Within the study of a defect (r²SCAN, against HSE06's band edges), Na on Ca's site in Ca2ZnAsN [P21/m] is found to have an energy of formation of the defect with the Fermi energy at the gap centre, in the growth limit that favours it of 0.39 eV.
Within the study of a defect (r²SCAN+rVV10, against HSE06's band edges), Ag in an interstitial position in tetragonal CdZnTe2 [I-42d, No. 122] is found to have an energy of formation of the defect with the Fermi energy at the gap centre, in the growth limit that favours it of 1.14 eV and a midgap interstitial formation energy E_form relative to the elemental phase of 1.14 eV.
Cu in an interstitial position in orthorhombic CaTiO3 [Pnma, No. 62] was studied in the study of a defect (r²SCAN, against HSE06's band edges), where its energy of formation of the defect with the Fermi energy at the gap centre, in the growth limit that favours it equals 2.39 eV and its midgap interstitial formation energy E_form relative to the elemental phase equals 2.39 eV.
Within the study of a defect (r²SCAN+rVV10, against HSE06's band edges), interstitial H in SnBr2 [Pnma] is found to have an energy of formation of the defect with the Fermi energy at the gap centre, in the growth limit that favours it of 1.76 eV.
Within the study of a defect (r²SCAN+rVV10, against HSE06's band edges), C incorporated on the As sublattice in tetragonal CdIn2SiAs4 [I-42m, No. 121] is found to have an energy of formation of the defect with the Fermi energy at the gap centre, in the growth limit that favours it of 2.78 eV.
Interstitial Mg in Bi3Te2S [P-3m1] was studied in the study of a defect (r²SCAN+rVV10, against HSE06's band edges), where its energy of formation of the defect with the Fermi energy at the gap centre, in the growth limit that favours it equals 1.19 eV and its midgap interstitial formation energy E_form relative to the elemental phase equals -1.46 eV.
Vanadium incorporated on the Si sublattice in orthorhombic Ag2SiSe3 [Cmc21, No. 36] was studied in the study of a defect (r²SCAN+rVV10, against HSE06's band edges), where its energy of formation of the defect with the Fermi energy at the gap centre, in the growth limit that favours it equals 0.37 eV.
Within the study of a defect (r²SCAN, against HSE06's band edges), interstitial H in ZnSc2O4 [Fd-3m] is found to have an energy of formation of the defect with the Fermi energy at the gap centre, in the growth limit that favours it of 0.79 eV.
Within the study of a defect (r²SCAN, against HSE06's band edges), Br in an interstitial position in trigonal Sr9Sn3O2 [P-3m1, No. 164] is found to have an energy of formation of the defect with the Fermi energy at the gap centre, in the growth limit that favours it of 1.02 eV and a midgap interstitial formation energy E_form relative to the elemental phase of -2.67 eV.
Within the study of a defect (r²SCAN, against HSE06's band edges), Mg incorporated on the In sublattice in triclinic In4Sn3O12 [P-1, No. 2] is found to have an energy of formation of the defect with the Fermi energy at the gap centre, in the growth limit that favours it of 1.42 eV.
Ir incorporated on the Ga sublattice in orthorhombic GaTaO4 [Pnc2, No. 30] was studied in the study of a defect (r²SCAN, against HSE06's band edges), where its energy of formation of the defect with the Fermi energy at the gap centre, in the growth limit that favours it equals 0.96 eV.
Within the study of a defect (r²SCAN+rVV10, against HSE06's band edges), O in an interstitial position in monoclinic MgHg2Te3 [Cc, No. 9] is found to have an energy of formation of the defect with the Fermi energy at the gap centre, in the growth limit that favours it of 2.53 eV and a midgap interstitial formation energy E_form relative to the elemental phase of -1.55 eV.
Mg in an interstitial position in skutterudite CoAs3 was studied in the study of a defect (r²SCAN, against HSE06's band edges), where its energy of formation of the defect with the Fermi energy at the gap centre, in the growth limit that favours it equals 2.56 eV and its midgap interstitial formation energy E_form relative to the elemental phase equals 1.44 eV.
Sb on Se's site in Mg2Cd3Se5 [I-4m2] was studied in the study of a defect (r²SCAN+rVV10, against HSE06's band edges, with one trapped carrier's self-interaction removed), where its energy of formation of the defect with the Fermi energy at the gap centre, in the growth limit that favours it equals 1.19 eV.
H in an interstitial position in tetragonal MgHg2Cd2Te5 [I-4m2, No. 119] was studied in the study of a defect (r²SCAN+rVV10, against HSE06's band edges), where its energy of formation of the defect with the Fermi energy at the gap centre, in the growth limit that favours it equals 1.42 eV.
S in an interstitial position in chalcopyrite CuInSe2 [I-42d, No. 122] was studied in the study of a defect (r²SCAN, against HSE06's band edges), where its energy of formation of the defect with the Fermi energy at the gap centre, in the growth limit that favours it equals 1.80 eV and its midgap interstitial formation energy E_form relative to the elemental phase equals 1.63 eV.